DFT results

DFT-r2SCAN predicts that WCuGe24Si32P6 (P1) has a formation energy of 0.06 eV/atom.

DFT-r2SCAN gives tricalcium aluminate (P1) a formation energy of -3.17 eV/atom. In the lab, Ca3Al2O6 (Pa-3) shows a formation enthalpy of -3561 kJ/mol (298 K).

r2SCAN+rVV10 gives Sc₄SbTe₄ (C2/m) a formation energy of -1.38 eV/atom.

DFT-r2SCAN gives Zr₃₂C₁₆O₁₂Cl (P2/m) (no spin) a formation energy of -1.69 eV/atom.